## the reaction MoOCl4* → MoOCl3* + Cl* on Mo(321) precovered with 5.4 Al per nm², 1.11 nm² cell
harmonic transition-state theory on rev-vdW-DF2 results
remark: this method missed its lab check on clean surfaces' barriers; may be too fast, as any rise to the separated fragments isn't counted
log10 γ at 300 °C, γ = reaction probability per gas-surface collision: 0.0

## surface step Si2Cl6* → SiCl2SiCl3* + Cl* on the Ni termination of δ-Ni2Si(100) (cell axes b < a < c) covered beforehand with 3.8 CO per nm², 1.05 nm² cell
harmonic transition-state theory on optB88-vdW//rev-vdW-DF2 results
remark: the same calculation in rev-vdW-DF2 missed its lab check on clean surfaces' barriers; the layer rearranges into a higher form than its reference, and a lower one may exist; any barrier to entering the layer is left out; DFT didn't follow the whole path; may be too fast, as any rise to the separated fragments isn't counted
log10 of the probability of reaction per impinging gas molecule at 300 °C, provided the layer does not block it: -2.0

## the reaction Rh(EtCp)(chd)* → Rh(cyclo[C(CHCH3)CHCHCHCH])(chd)* + H* on Rh(111) precovered with 7.6 O per nm², 1.57 nm² cell, chd: 1,3-cyclohexadiene
harmonic transition-state theory on r2SCAN+rVV10//rev-vdW-DF2 results
remark: the same calculation in rev-vdW-DF2 missed its lab check on clean surfaces' barriers; the layer has a lower arrangement that the search missed; the barrier may be too high, as the path starts above the reactants' lowest state; counts from the reactant's rearranged layer; the top may be too high, as its layer is in a higher form than the reactant's; the search may have missed a lower arrangement of the layer; any barrier to entering the layer is left out; the slab's lower magnetic state isn't used; may be too fast, as any rise to the separated fragments isn't counted
log10 of the probability of reaction per impinging gas molecule at 300 °C, provided the layer does not block it: 0.0

## Si3H8* → SiH3SiH2* + SiH3* on silicon-terminated C54-TiSi2(111) with 5.9 preadsorbed I/nm², 1.36 nm² cell
harmonic transition-state theory on rev-vdW-DF2 results
remark: this method missed its lab check on clean surfaces' barriers; the layer has a lower arrangement that the search missed; the layer rearranges into a higher form than its reference, and a lower one may exist
log10 of the probability of reaction per impinging gas molecule at 300 °C, provided the layer does not block it: -12.7

## surface reaction AlI3(ads) → AlI2(ads) + I(ads) on Al/Rh-terminated RhAl(110) initially covered with PF3 at 3.0 per nm², 1.01 nm² cell
harmonic transition-state theory on optB88-vdW//rev-vdW-DF2 results
remark: the same calculation in rev-vdW-DF2 missed its lab check on clean surfaces' barriers; the layer rearranges into a higher form than its reference, and a lower one may exist; no saddle, as the path falls straight to the products; may be too fast, as any rise to the separated fragments isn't counted
log10 of the probability of reaction per impinging gas molecule at 300 °C, provided the layer does not block it: 0.0

## reaction Co(iPr-dad)2* → Co(iPr-dad)* + iPr-dad* on Si-terminated CoSi2(111) precovered with 6.1 H per nm², 1.49 nm² cell, iPr-dad: 1,4-diisopropyl-1,4-diazabutadiene
harmonic transition-state theory on r2SCAN+rVV10//rev-vdW-DF2 results
remark: the same calculation in rev-vdW-DF2 missed its lab check on clean surfaces' barriers; a structure isn't fully relaxed; any barrier to entering the layer is left out; may be too fast, as any rise to the separated fragments isn't counted
log10 of the probability of reaction per impinging gas molecule at 300 °C, provided the layer does not block it: -7.1

## the reaction Ru(CO)5* → Ru(CO)4* + CO* on Ru(0001) precovered with 10.1 H per nm², 1.59 nm² cell
harmonic transition-state theory on RPBE//rev-vdW-DF2 results
remark: the search may have missed a lower arrangement of the layer; may be too fast, as any rise to the separated fragments isn't counted
log10 of the probability of reaction per impinging gas molecule at 300 °C, provided the layer does not block it: 0.0

## the reaction Ru(Me-amd)2(CO)2* → Ru(CH3NC(CH3)NCH2)(Me-amd)(CO)2* + H* on Al-terminated RuAl(100) precovered with 4.3 C2H5 per nm², 1.61 nm² cell, Me-amd: N,N'-dimethylacetamidinate
harmonic transition-state theory on RPBE//rev-vdW-DF2 results
remark: may be too fast, as any rise to the separated fragments isn't counted
log10 of the probability of reaction per impinging gas molecule at 300 °C, provided the layer does not block it: -49.2

## the reaction SiCl3OH* → SiCl2OH* + Cl* on Si-terminated Mo3Si(110) precovered with 11.8 O per nm², 1.35 nm² cell
harmonic transition-state theory on rev-vdW-DF2 results
remark: this method missed its lab check on clean surfaces' barriers; the layer has a lower arrangement that the search missed; the surface itself rearranges
log10 of the probability of reaction per impinging gas molecule at 300 °C, provided the layer does not block it: -8.5

## reaction Si3H8* → SiH3SiH2* + SiH3* on Si-terminated tetragonal MoSi2(112) precovered with 9.7 CO per nm², 1.24 nm² cell
harmonic transition-state theory on rev-vdW-DF2 results
remark: this method missed its lab check on clean surfaces' barriers; the layer has a lower arrangement that the search missed; the surface itself rearranges; counts from the reactant's rearranged layer; may include a further rebuilding of the surface; only an estimate, as no saddle converged
log10 of the probability of reaction per impinging gas molecule at 300 °C, provided the layer does not block it: -23.9

## the reaction Si2H6* → SiH3SiH2* + H* on Ni/Si-terminated NiSi(111) precovered with 1.9 dmap per nm², 1.54 nm² cell, dmap: 1-dimethylamino-2-propoxide
harmonic transition-state theory on rev-vdW-DF2 results
remark: this method missed its lab check on clean surfaces' barriers; the layer has a lower arrangement that the search missed; the surface itself rearranges
log10 of the probability of reaction per impinging gas molecule at 300 °C, provided the layer does not block it: -0.7

## reaction Rh(CH2CHCH2)(CO)2* → Rh(CH2CHCH2)(CO)* + CO* on Si-terminated MnP-type RhSi(011) (axes b < a < c) precovered with 7.6 Cl per nm², 1.58 nm² cell
harmonic transition-state theory on RPBE//rev-vdW-DF2 results
remark: the layer rearranges into a higher form than its reference, and a lower one may exist; may be too fast, as any rise to the separated fragments isn't counted
log10 of the probability of reaction per impinging gas molecule at 300 °C, provided the layer does not block it: -26.5

## surface reaction NH3(ads) → NH2(ads) + H(ads) on Al/Co-terminated CoAl(110) initially covered with AlCl at 6.6 per nm², 0.91 nm² cell
harmonic transition-state theory on RPBE//rev-vdW-DF2 results
remark: any barrier to entering the layer is left out
log10 of the probability of reaction per impinging gas molecule at 300 °C, provided the layer does not block it: -11.2

## Si2H6* → SiH3SiH2* + H*, Co/Si-terminated CoSi(100), 3.2 Me-amd nm⁻² precoverage, 1.56 nm² cell, Me-amd: N,N'-dimethylacetamidinate
harmonic transition-state theory on optB88-vdW//rev-vdW-DF2 results
remark: the same calculation in rev-vdW-DF2 missed its lab check on clean surfaces' barriers; the layer has a lower arrangement that the search missed
log10 of the probability of reaction per impinging gas molecule at 300 °C, provided the layer does not block it: 0.0

## reaction Cu(P(CH3)3)(Cp)* → Cu(P(CH3)3)* + (Cp)* on Al-terminated θ-CuAl2(001) precovered with 6.6 CH3 per nm², 1.83 nm² cell
harmonic transition-state theory on RPBE//rev-vdW-DF2 results
remark: the saddle has no imaginary mode on a rigid slab; the surface itself rearranges; the layer rearranges into a higher form than its reference, and a lower one may exist; may be too fast, as any rise to the separated fragments isn't counted
log10 of the probability of reaction per impinging gas molecule at 300 °C, provided the layer does not block it: -30.6

## the reaction TiCpCl3* → TiCpCl2* + Cl* on Al-terminated γ-TiAl(110) precovered with 7.3 CH3 per nm², 1.37 nm² cell
harmonic transition-state theory on rev-vdW-DF2 results
remark: this method missed its lab check on clean surfaces' barriers; the surface itself rearranges; counts from the reactant's rearranged layer; any barrier to entering the layer is left out; may be too fast, as any rise to the separated fragments isn't counted
log10 of the probability of reaction per impinging gas molecule at 300 °C, provided the layer does not block it: -7.6